Calculated properties

Crystal & Space group & Theory & Result \\
\hline
Ba$_2$MnTiO$_6$ & No. 166 & r2SCAN+U & mean phonon frequency (Ba) 109 cm-1; mean phonon frequency (Mn) 326 cm-1; mean phonon frequency (Ti) 310 cm-1; mean phonon frequency (O) 403 cm-1 \\
LaCuO$_3$ & No. 57 & r²SCAN & mean phonon frequency (La) 137 cm-1; mean phonon frequency (Cu) 276 cm-1; mean phonon frequency (O) 411 cm-1 \\
Ho$_2$CuGe$_4$O$_{12}$ & No. 2 & r²SCAN & mean phonon frequency (Ho) 140 cm-1; mean phonon frequency (Cu) 204 cm-1; mean phonon frequency (Ge) 301 cm-1; mean phonon frequency (O) 471 cm-1 \\
LiGaBr$_3$ & No. 11 & r2SCAN+rVV10 & mean phonon frequency (Li) 197 cm-1; mean phonon frequency (Ga) 179 cm-1; mean phonon frequency (Br) 102 cm-1 \\
YPt$_2$B & No. 180 & r²SCAN & mean phonon frequency 226 cm-1; Debye temperature of the mean phonon frequency 433 K; widest phonon gap 178 cm-1; zero point energy 41.9 meV/atom; isochoric specific heat at 298 K 0.177 J/(g K) \\
Ca$_2$BiCrO$_6$ & No. 11 & r2SCAN+U & mean phonon frequency (Ca) 217 cm-1; mean phonon frequency (Bi) 166 cm-1; mean phonon frequency (Cr) 275 cm-1; mean phonon frequency (O) 393 cm-1 \\
Er2Si2O7 & P21/c & r²SCAN & mean phonon frequency (Er) 140 cm-1; mean phonon frequency (Si) 595 cm-1; mean phonon frequency (O) 495 cm-1 \\
Sm$_3$Au$_3$Bi$_4$ & No. 220 & r2SCAN+rVV10 & mean phonon frequency (Sm) 91 cm-1; mean phonon frequency (Au) 86 cm-1; mean phonon frequency (Bi) 89 cm-1 \\
Cu$_2$MgSnTe$_4$ & No. 121 & r2SCAN+rVV10 & mean phonon frequency (Cu) 122 cm-1; mean phonon frequency (Mg) 228 cm-1; mean phonon frequency (Sn) 129 cm-1; mean phonon frequency (Te) 110 cm-1 \\
Ba$_3$Sc$_2$Bi$_4$ & No. 12 & r2SCAN+rVV10 & mean phonon frequency 95 cm-1; Debye temperature of the mean phonon frequency 182 K; widest phonon gap 41 cm-1; zero point energy 17.7 meV/atom; isochoric specific heat at 298 K 0.164 J/(g K) \\
ordered Hf$_{0.875}$Ti$_{0.125}$O$_2$ & No. 2 & r²SCAN & mean phonon frequency (Hf) 169 cm-1; mean phonon frequency (Ti) 299 cm-1; mean phonon frequency (O) 466 cm-1 \\
AgGe$_2$AsSe$_6$ & No. 15 & r2SCAN+rVV10 & mean phonon frequency (Ag) 76 cm-1; mean phonon frequency (Ge) 186 cm-1; mean phonon frequency (As) 140 cm-1; mean phonon frequency (Se) 135 cm-1 \\
Cs$_2$CaEuBi$_2$ & No. 115 & r2SCAN+rVV10 & mean phonon frequency (Cs) 45 cm-1; mean phonon frequency (Ca) 148 cm-1; mean phonon frequency (Eu) 82 cm-1; mean phonon frequency (Bi) 62 cm-1 \\
3R-MoTe$_2$ & - & r2SCAN+rVV10 & mean phonon frequency (Mo) 206 cm-1; mean phonon frequency (Te) 135 cm-1 \\
CrMoSe$_4$ & No. 187 & r2SCAN+rVV10 & mean phonon frequency 195 cm-1; Debye temperature of the mean phonon frequency 374 K; widest phonon gap 20 cm-1; zero point energy 36.3 meV/atom; isochoric specific heat at 298 K 0.297 J/(g K) \\
Cs$_2$TiOF$_4$ & No. 63 & r²SCAN & mean phonon frequency (Cs) 62 cm-1; mean phonon frequency (Ti) 367 cm-1; mean phonon frequency (O) 389 cm-1; mean phonon frequency (F) 246 cm-1 \\
BiO(IO$_3$) & No. 29 & r2SCAN+rVV10 & mean phonon frequency (Bi) 99 cm-1; mean phonon frequency (I) 201 cm-1; mean phonon frequency (O) 381 cm-1 \\
AgRu(PO$_4$)$_2$ & No. 12 & r²SCAN & mean phonon frequency 464 cm-1; Debye temperature of the mean phonon frequency 890 K; widest phonon gap 164 cm-1; zero point energy 86.3 meV/atom; isochoric specific heat at 298 K 0.503 J/(g K) \\
GeOF$_2$ & No. 52 & r2SCAN+rVV10 & mean phonon frequency (Ge) 288 cm-1; mean phonon frequency (O) 507 cm-1; mean phonon frequency (F) 325 cm-1 \\
Mg$_3$SeO$_6$ & No. 148 & r²SCAN & mean phonon frequency (Mg) 329 cm-1; mean phonon frequency (Se) 344 cm-1; mean phonon frequency (O) 487 cm-1 \\
V$_4$S$_9$Br$_4$ & No. 129 & r2SCAN+rVV10 & mean phonon frequency (V) 268 cm-1; mean phonon frequency (S) 271 cm-1; mean phonon frequency (Br) 118 cm-1 \\
Cd$_2$B$_2$O$_5$ & No. 2 & r²SCAN & mean phonon frequency (Cd) 128 cm-1; mean phonon frequency (B) 888 cm-1; mean phonon frequency (O) 490 cm-1 \\
Heusler MgNi$_2$Sn & - & r²SCAN & mean phonon frequency (Mg) 271 cm-1; mean phonon frequency (Ni) 135 cm-1; mean phonon frequency (Sn) 139 cm-1 \\
ordered In$_{0.75}$Al$_{0.25}$P & No. 215 & r²SCAN & mean phonon frequency (In) 123 cm-1; mean phonon frequency (Al) 295 cm-1; mean phonon frequency (P) 294 cm-1 \\